Computed values

According to r²SCAN+rVV10, Mg2 Ni2 Sn1 (Immm) has a theoretical band gap of 0.00 eV.